- gas-phase reaction AlF3(CO) → AlF3 + CO: ωB97M(2)//PBE0-D3(BJ) (remark: this method missed its lab check) bond dissociation enthalpy at 298 K 59.2 kJ/mol
- the gas-phase reaction Hf(SiMe3)Cl3 → HfCl3 + SiMe3: ωB97M-V//PBE0-D3(BJ) in PySCF (remark: not checked against measurements) bond dissociation enthalpy at 298 K 253.2 kJ/mol
- gas-phase reaction Cr(dmamp)3 → Cr(dmamp)2 + dmamp, dmamp: 1-dimethylamino-2-methyl-2-propoxo: r²SCAN-D4//PBE0-D3(BJ) (remark: not checked against measurements) bond dissociation enthalpy at 298 K 277.6 kJ/mol
- gas-phase reaction InH2(iPr) → InH2 + iPr: CCSD(T)//PBE0-D3(BJ) (remark: not checked against measurements) bond dissociation enthalpy at 298 K 232.6 kJ/mol
- the gas-phase reaction GeMe(OMe)3 → Ge(OMe)3 + Me: CCSD(T)//PBE0-D3(BJ) bond dissociation enthalpy at 298 K 347.4 kJ/mol
- gas-phase reaction SiF3(acac) → SiF2(acac) + F, acac: acetylacetonato: r²SCAN-D4//PBE0-D3(BJ) bond dissociation enthalpy at 298 K 484.4 kJ/mol
- the gas-phase reaction InH(NMe2)2 → InH(NMe2) + NMe2: ωB97M-V//PBE0-D3(BJ) (remark: not checked against measurements) bond dissociation enthalpy at 298 K 245.9 kJ/mol, Gibbs energy of reaction at 298 K and 1 bar 191 kJ/mol, Gibbs energy of reaction at 500 K and 1 bar 151 kJ/mol, Gibbs energy of reaction at 700 K and 1 bar 113 kJ/mol
- the gas-phase reaction Cu(nacnac)(C2Me2) → Cu(nacnac) + butyne, C2Me2: 2-butyne, butyne: 2-butyne, nacnac: N,N'-dimethyl-2,4-pentanediiminato: PBE0-D3(BJ) (remark: this method missed its lab check) bond dissociation enthalpy at 298 K 124.5 kJ/mol, reaction entropy at 298 K and 1 bar 173 J/(mol K)
- gas-phase reaction ZnMe2(CO) → ZnMe2 + CO: CCSD(T)//PBE0-D3(BJ) (remark: not checked against measurements; a ligand is only loosely held) bond dissociation enthalpy at 298 K 3.1 kJ/mol
- gas-phase reaction BMe3(PMe3) → BMe3 + PMe3: r²SCAN-D4//PBE0-D3(BJ) (remark: this method missed its lab check) bond dissociation enthalpy at 298 K 76.3 kJ/mol
- gas-phase reaction ZrMeCl3 → ZrMeCl2 + Cl: CCSD(T)//PBE0-D3(BJ) (remark: not checked against measurements) bond dissociation enthalpy at 298 K 493.6 kJ/mol
- the gas-phase reaction BMe2(nBu) → BMe2 + nBu: CCSD(T)//PBE0-D3(BJ) (remark: not checked against measurements) bond dissociation enthalpy at 298 K 418.8 kJ/mol
- the gas-phase reaction InMe2(NiPr2) → InMe2 + NiPr2: r²SCAN-D4//PBE0-D3(BJ) (remark: not checked against measurements) bond dissociation enthalpy at 298 K 232.0 kJ/mol
- gas-phase reaction YCl3(NH3) → YCl3 + NH3: ωB97M-V//PBE0-D3(BJ) (remark: not checked against measurements) bond dissociation enthalpy at 298 K 142.7 kJ/mol, Gibbs energy of reaction at 298 K and 1 bar 104 kJ/mol, Gibbs energy of reaction at 500 K and 1 bar 76 kJ/mol, Gibbs energy of reaction at 700 K and 1 bar 48 kJ/mol
- gas-phase reaction RhCp(cod) → Rh(cod) + Cp, cod: 1,5-cyclooctadiene: r²SCAN-D4//PBE0-D3(BJ) (remark: not checked against measurements) bond dissociation enthalpy at 298 K 382.6 kJ/mol
- gas-phase reaction Hf(NMe2)3(OH) → Hf(NMe2)3 + OH: CCSD(T)//PBE0-D3(BJ) (remark: not checked against measurements) bond dissociation enthalpy at 298 K 557.6 kJ/mol
- gas-phase reaction B(NEt2)3 → B(NEt2)2 + NEt2: CCSD(T)//PBE0-D3(BJ) (remark: not checked against measurements) bond dissociation enthalpy at 298 K 451.9 kJ/mol
- gas-phase reaction Zr(MeCp)2Me(OMe) → Zr(MeCp)2Me + OMe: ωB97M-V//PBE0-D3(BJ) (remark: not checked against measurements) bond dissociation enthalpy at 298 K 421.3 kJ/mol, Gibbs energy of reaction at 298 K and 1 bar 366 kJ/mol, Gibbs energy of reaction at 500 K and 1 bar 328 kJ/mol, Gibbs energy of reaction at 700 K and 1 bar 290 kJ/mol
- the gas-phase reaction SiHBr3 → SiBr3 + H: ωB97M(2)//PBE0-D3(BJ) bond dissociation enthalpy at 298 K 372.3 kJ/mol
- gas-phase reaction Si(NSi2H6)(OMe)3 → Si(OMe)3 + NSi2H6, NSi2H6: disilylamido: ωB97M(2)//PBE0-D3(BJ) (remark: not checked against measurements) bond dissociation enthalpy at 298 K 522.2 kJ/mol
- gas-phase reaction NiCl2(NMe3) → NiCl2 + NMe3: ωB97M-V//PBE0-D3(BJ) (remark: this method missed its lab check; unsure, as CCSD(T) disagrees) bond dissociation enthalpy at 298 K 133.6 kJ/mol, Gibbs energy of reaction at 298 K and 1 bar 92 kJ/mol, Gibbs energy of reaction at 500 K and 1 bar 64 kJ/mol, Gibbs energy of reaction at 700 K and 1 bar 36 kJ/mol
- gas-phase reaction NbO(NEtMe)3 → NbO(NEtMe)2 + NEtMe: ωB97M-V//PBE0-D3(BJ) (remark: not checked against measurements) bond dissociation enthalpy at 298 K 346.3 kJ/mol, Gibbs energy of reaction at 298 K and 1 bar 282 kJ/mol, Gibbs energy of reaction at 500 K and 1 bar 238 kJ/mol, Gibbs energy of reaction at 700 K and 1 bar 194 kJ/mol
- gas-phase reaction TeH(SiH3) → TeH + SiH3: r²SCAN-D4//PBE0-D3(BJ) (remark: spin-orbit coupling is treated only roughly) bond dissociation enthalpy at 298 K 247.5 kJ/mol
- the gas-phase reaction WF6(NH2Me) → WF6 + MeNH2: CCSD(T)//PBE0-D3(BJ) bond dissociation enthalpy at 298 K 58.1 kJ/mol
- gas-phase reaction Rh(EtCp)(cod) → Rh(EtCp) + cod, cod: 1,5-cyclooctadiene: CCSD(T)//PBE0-D3(BJ) (remark: not checked against measurements) bond dissociation enthalpy at 298 K 394.4 kJ/mol
- gas-phase reaction GaF(OH)2 → Ga(OH)2 + F: ωB97M(2)//PBE0-D3(BJ) (remark: not checked against measurements) bond dissociation enthalpy at 298 K 519.4 kJ/mol
- gas-phase reaction CuCl(vtms) → CuCl + SiMe3(vinyl), vtms: vinyltrimethylsilane: CCSD(T)//PBE0-D3(BJ) bond dissociation enthalpy at 298 K 198.5 kJ/mol
- the gas-phase reaction Ir(EtCp)(C2H4)2 → Ir(EtCp)(C2H4) + C2H4: PBE0-D3(BJ) (remark: not checked against measurements) bond dissociation enthalpy at 298 K 207.2 kJ/mol, reaction entropy at 298 K and 1 bar 172 J/(mol K)
- gas-phase reaction ScCl3(py) → ScCl3 + pyridine, py: pyridine: PBE0-D3(BJ) (remark: not checked against measurements) bond dissociation enthalpy at 298 K 165.3 kJ/mol, reaction entropy at 298 K and 1 bar 141 J/(mol K)
- gas-phase reaction TiF3 → TiF2 + F: ωB97M-V//PBE0-D3(BJ) bond dissociation enthalpy at 298 K 609.6 kJ/mol, Gibbs energy of reaction at 298 K and 1 bar 569 kJ/mol, Gibbs energy of reaction at 500 K and 1 bar 541 kJ/mol, Gibbs energy of reaction at 700 K and 1 bar 513 kJ/mol
- gas-phase reaction ZrCp2(OEt)2 → ZrCp2(OEt) + OEt: CCSD(T)//PBE0-D3(BJ) (remark: not checked against measurements) bond dissociation enthalpy at 298 K 403.1 kJ/mol
- gas-phase reaction Hf(NMe2)4(PH3) → Hf(NMe2)4 + PH3: CCSD(T)//PBE0-D3(BJ) (remark: not checked against measurements) bond dissociation enthalpy at 298 K 15.9 kJ/mol